NaLuSe2 (space group R-3m, #166) / r²SCAN+rVV10 shifted to the HSE06 gap / n_∞ 2.36 / high-frequency relative permittivity 5.58 / index of refraction at 589 nm 2.50 / birefringence in the long-wavelength limit 0.127 / Δn at 589 nm 0.169 / Abbe coefficient 13
Ra2MnBr6 (space group P21/c, #14) / r²SCAN+U+rVV10 / electron effective mass for density of states calculations 2.8 mₑ / effective density of states in the conduction band at 300 K 1.2e+20 cm⁻³ / E(next same-spin CB) − E(lowest CB) 0.10 eV / hole DOS effective mass 17 mₑ / N_V (300 K) 1.8e+21 cm⁻³ / energy separation to the next valence band of the same spin 0.15 eV
WMo3Se2S6 (space group P3m1, #156) / r²SCAN+rVV10 / electron effective mass for density of states calculations 2.0 mₑ / effective density of states in the conduction band at 300 K 7e+19 cm⁻³ / CB1–CB2 separation 0.00 eV / effective mass of holes 0.97 mₑ / hole DOS effective mass 0.85 mₑ / N_V (300 K) 2e+19 cm⁻³
Mo3SCl7 (space group Cm, #8) / r²SCAN+U+rVV10 / electron effective mass m_e* at 4° from a 1.3 mₑ / electron effective mass along the b axis 3.2 mₑ / electron effective mass at 4° from the normal to the ab plane 11 mₑ
Cs2K2OsO4 (space group C2/m, #12) / r²SCAN / mean Os spin moment together with the spin it induces in its surroundings 2 Bohr magnetons
Cr3PdP4 (space group Pm, #6) / r²SCAN / occupation n_3d per Cr atom 5.1 / occupied Cr 3d band center relative to the Fermi level -2.47 eV / occupation n_4d per Pd atom 9.1 / occupied Pd 4d band center relative to the Fermi level -4.21 eV / occupation n_3p per P atom 3.6 / occupied P 3p band center relative to the Fermi level -4.21 eV
Ag2Au3In (space group Cmmm, #65) / r²SCAN / electric field gradient V_zz at In 2.09 ×10²¹ V/m² / η_Q(In) 0.60 / absolute value of the nuclear quadrupole coupling constant of indium 39.0 MHz / highest-frequency In NQR line 6.31 MHz
ordered Bi2Te2.5Se0.5 (space group C2/m, #12) / r²SCAN+rVV10 / single-crystal elastic constant C46 -7.8 GPa
Y2RhAgGa4 (space group Amm2) / r²SCAN / cell volume per atom 19 Å3/atom
K2Li2GeO4 (space group P-1, #2) / r²SCAN / avg. Bader charge (K) 0.84 e / avg. Bader charge (Li) 0.88 e / avg. Bader charge (Ge) 2.35 e / avg. Bader charge (O) -1.45 e
Sc2Pt4AlSi3 (space group P-4m2) / r²SCAN / optical absorption per unit volume of a small spherical particle in water between 400 and 700 nm 16 μm²/μm³ / optical absorption per unit volume of a small spherical particle in water between 700 and 1350 nm 7.4 μm²/μm³
TiVC (space group P3m1, #156) / r²SCAN / bare intraband plasma frequency ħω_p 3.14 eV / smallest eigenvalue of the unscreened plasma frequency tensor 2.69 eV / lowest bulk plasmon energy 17.69 eV / solar absorptance α_s (opaque) 47 % / luminous transmittance of a 10 nm thick film 22 % / width of the photon-energy range with hyperbolic dispersion 0.00 eV
Ag2GeO3 (space group Cmc21) / r²SCAN / avg. Bader charge (Ag) 0.62 e / avg. Bader charge (Ge) 2.44 e / avg. Bader charge (O) -1.23 e
TiV3Te8 (space group R-3m, #166) / r²SCAN+rVV10 / volume dependence of the magnetic moment, ∂ln m/∂ln V 0.46 / hydrostatic bulk modulus 26.0 GPa
Zn7V3O12(SO4)(OH)3 (space group P63mc, #186) / r²SCAN / incompressibility 102 GPa
CrTi3S6 (space group P-31c, #163) / r²SCAN / occupation n_3d per Cr atom 4.8 / occupied Cr 3d band center relative to the Fermi level -2.71 eV / occupation n_3d per Ti atom 2.8 / occupied Ti 3d band center relative to the Fermi level -3.26 eV / occupation n_3p per S atom 4.6 / occupied S 3p band center relative to the Fermi level -4.08 eV
Na3Hg2 (space group P42/mnm) / r²SCAN / ω_p 3.93 eV / r.m.s. Fermi speed 6.51 ×10⁵ m/s / ρλ 22.0 ×10⁻¹⁶ Ω m² / minimum unscreened plasma frequency 3.26 eV / highest plasma frequency ω_p in any direction 5.00 eV / figure of merit ρλ along the optimal transport axis 14.2 ×10⁻¹⁶ Ω m²
Zr6Zn5In (space group Immm, #71) / r²SCAN / 4d-projected local density of states at the Fermi level per eV per zirconium atom 0.87 / 3d-projected local density of states at the Fermi level per eV per zinc atom 0.011 / 5s-projected local density of states at the Fermi level per eV per indium atom 0.018 / 5p-projected local density of states at the Fermi level per eV per indium atom 0.17
Rb2ZrTiS5 (space group Cmc21, #36) / r²SCAN+rVV10 / ΔE(VB1–VB2) 0.00 eV
LaY2Mg3Ir3 (space group Amm2, #38) / r²SCAN / occupation n_5d per Ir atom 8.4 / occupied Ir 5d band center relative to the Fermi level -2.37 eV
K3SbS4 (space group Cmc21, #36) / r²SCAN+SOC / SOC-induced valence-band spin splitting 0.00 meV / valence-band spin-splitting constant 0.06 eV Å / energy separation of the spin-split conduction bands 0.00 meV
FeBO3 (space group Pnma) / r²SCAN+U / electron effective mass along [001] 10 mₑ / electron effective mass along the b axis 20 mₑ / electron effective mass along the a axis 26 mₑ
Sb2XeF12 (space group P21, #4) / r²SCAN+rVV10 / E_form -2.1 eV atom⁻¹
Ca4PtAu2 (space group R-3m, #166) / r²SCAN / width of the photon-energy range with hyperbolic dispersion 0.00 eV / average interband ε₂ between 800 and 2500 nm 47